Formula; Space group; Functional; Remark; Result
AlGaZnS2O2; C2, no. 5; HSE06; -; "mean interatomic distance between sulfur and its 3 nearest neighbouring atoms 2.277 Å; mean interatomic distance between oxygen and its 3 nearest neighbouring atoms 1.911 Å"
Sn2WZrS8; C2/m, no. 12; r2SCAN; -; mean interatomic distance between sulfur and its 3 nearest neighbouring atoms 2.555 Å
GaIn3TeS3; Pm, no. 6; r2SCAN; -; mean interatomic distance between sulfur and its 3 nearest neighbouring atoms 2.502 Å
Cr2Se3S; Cm; rVV10; doubtful; "mean interatomic distance between sulfur and its 3 nearest neighbouring atoms 2.325 Å; mean interatomic distance between selenium and its 3 nearest neighbouring atoms 2.462 Å"